H-covered Si0.5Ge0.5(100) surface (2×1, 1 H on each dimer atom), etch step (*Ge)(*GeH)(*Si)Si(OH) + H2O(g) → (*Ge)(*Si)Si(OH)2 + *GeH2 (H2O breaking the Si-Ge dimer bond), reacting Si initially bonded to O (1.66 Å), Si (2.36 Å), Ge (2.40 Å) and Ge (2.46 Å), breaking the 2.46 Å bond, cell area 1.22 nm² by rev-vdW-DF2//r2SCAN+rVV10 (remark: r2SCAN+rVV10 missed its lab check on barriers; one random arrangement of the alloy) => activation energy E_a with respect to the adsorbed reactant state 1.11 eV, TS energy relative to isolated reactants 0.68 eV, reverse activation barrier 1.60 eV
methylated amorphous SiO2 with 2.8 × 10¹⁴ Si-CH3/cm² and 1.4 × 10¹⁴ OH/cm² (SiOCH model), reaction OH* + CF3C2H4SH → C3H4F3S* + H2O, cell footprint 1.45 nm² by optB88-vdW//r2SCAN+rVV10 (remark: r2SCAN+rVV10 missed its lab check on barriers; one patch of a glass that a learned potential made; the slab may have a lower form) => reaction barrier from the adsorbed state 1.76 eV, E_TS relative to the separated reactants 0.85 eV
amorphous Al2O3 with 7.2 OH per 100 Å² of surface, reaction O-H* + SiHCl3 → O-SiCl3* + H2, cell footprint 1.11 nm² by r2SCAN+rVV10 (remark: this method missed its lab check on barriers; a higher saddle may lie on the way; includes a surface proton's move; one patch of a glass that a learned potential made; other bonds change too; the slab has a lower form) => reaction barrier from the adsorbed state 0.66 eV
Si(100)-(2×1) slab fully H-capped at the dimers, one H per dimer atom, etch step (*Si)2(*SiH)SiF + HF(g) + NH3(g) → (*Si)2SiF2 + *SiH2 + NH3(g) (HF breaking the Si-Si dimer bond, with NH3 as the proton's relay), simulation cell with a 1.18 nm² cross-section parallel to the surface by rev-vdW-DF2//r2SCAN+rVV10 (remark: r2SCAN+rVV10 missed its lab check on barriers; a higher saddle may lie on the way; the saddle covers only a later part of the step) => energy barrier from the adsorbed state 0.49 eV, transition state energy with respect to the separated reactants -0.45 eV
clean TiN(100), reaction [C4H10O3Si]H* + MoCl5 → [C4H10O3Si]MoCl4* + HCl at a full inhibitor layer of butyltrihydroxysilane (bound by Si(nBu)(OH)3 → SiC4H11O3* + ½ H2; 5.6 per nm²), less one molecule per cell,, cell footprint 1.78 nm² by optB88-vdW//r2SCAN+rVV10 (remark: not checked against measurements; the adsorbed precursor is ionized, so this holds only at about one per cell) => reaction barrier from the adsorbed state 1.87 eV
model native oxide of Cu: Cu2O(100), bridging OH coverage 5.6 per nm², reaction SiMe3(NMe2) → SiMe3* + NMe2* (with further changes of bonds; SiMe3(NMe2) = (dimethylamino)trimethylsilane), cell footprint 1.43 nm² by HSE06-D3(BJ)//r2SCAN+rVV10 (remark: r2SCAN+rVV10 missed its lab check on barriers) => reaction barrier from the adsorbed state 1.60 eV, E_TS relative to the separated reactants 0.54 eV
amorphous Si3N4 surface with 4.3 NH2 nm⁻² and 4.3 NH nm⁻², reaction NH2* + benzaldehyde → N=C7H6* + H2O, cell footprint 1.16 nm² by rev-vdW-DF2//r2SCAN+rVV10 (remark: r2SCAN+rVV10 missed its lab check on barriers; its edge-sharing tetrahedra may be unusually reactive; one patch of a glass that a learned potential made; the saddle may be that of another motion; the slab has a lower form) => reaction barrier from the adsorbed state 1.54 eV, E_TS relative to the separated reactants 0.82 eV
amorphous HfO2 with 6.7 OH per nm², reaction C4H12NOSi* + H2 → C4H13NOSi + H* at a full inhibitor layer of bis(dimethylamino)dimethylsilane (bound by SiMe2(NMe2)2 + H* → SiC4H12N* + C2H7N; 1.7 per nm²), 1.19 nm² cell by HSE06-D3(BJ)//r2SCAN+rVV10 (remark: r2SCAN+rVV10 missed its lab check on layers' densities and losses; one patch of a glass that a learned potential made) => reaction barrier from the adsorbed state 1.38 eV, E_TS relative to the separated reactants 1.29 eV, E(adsorbed products) − E(separated reactants) 0.76 eV, ΔE_r for non-interacting reactants going to non-interacting products 2.46 eV, desorption energy E_des of the gas-phase product 1.70 eV
H-covered Ge(001)-2×1, strained by −1.5% in its plane, reaction H* + H* → H2(g) (recombinative desorption) with one atom from each of two neighbouring top atoms that aren't dimerised (GeH-H and GeH-H), 2.48 nm² cell by HSE06-D3(BJ)//r2SCAN+rVV10 (remark: r2SCAN+rVV10 missed its lab check on barriers; a lower path may exist) => activation barrier 2.14 eV, E_a,rev (from an intermediate) 2.20 eV
bare monoclinic ZrO2(-111), reaction HfCl4 → HfCl3* + Cl* (dissociative adsorption), 1.33 nm² cell by HSE06-D3(BJ)//r2SCAN+rVV10 (remark: r2SCAN+rVV10 missed its lab check on barriers; a lower path may exist) => energy barrier measured from the adsorbed state 0.80 eV, E_TS relative to separated reactants -2.91 eV, barrier for the reverse reaction 0.51 eV
pristine Mo(110), reaction MoO2Br2 → MoO2Br2* (between the inhibitors) at a full inhibitor layer of bis(dimethylamino)dimethylsilane (bound by SiMe2(NMe2)2 → SiC6H17N2* + ½ H2; 2.0 per nm²), cell footprint 1.54 nm² by rev-vdW-DF2//r2SCAN+rVV10 (remark: not checked against measurements; the adsorbed precursor is ionized, so this holds only at about one per cell; the inhibitors move aside, over an unknown barrier; the top may be a constrained point on the way into the layer) => reaction barrier from the adsorbed state 0.34 eV
W(110) bearing 8.0 terrace F per nm², etch step *WO2 + *F → WO2F(g) (the W is an adatom, and takes F from the terrace), simulation cell with a 1.13 nm² cross-section parallel to the surface by r2SCAN+rVV10 (remark: not checked against measurements; a higher saddle may lie on the way) => activation barrier 1.03 eV, reverse barrier from the adsorbed products 1.03 eV